Simulation summary

With LAK ΔSCF on r2SCAN geometries, we obtain for an In atom (with a share of the trapped electrons; neighbours O at 2.18, 2.22, 2.25, 2.25 and 2.34 Å; nearest metal In at 3.04 Å; 5.46 Å from the defect) at interstitial H (charge -1; as a hydroxyl; nearest metals Zn at 2.6 Å, Zn at 2.7 Å, In at 2.7 Å, In at 2.9 Å and Zn at 3.4 Å) in a-InGaZnO4 (remark: not checked against measurements; a learned potential made the glass; it may ionize in a larger cell; metals trap two of the electrons, and in HSE06 such forms are almost never as stable as charge +1; without the cell's charged background, about 0.2 eV higher per unit of positive charge) an In 3d BE shift vs. mean In BE of the defect-free film of -0.47 eV.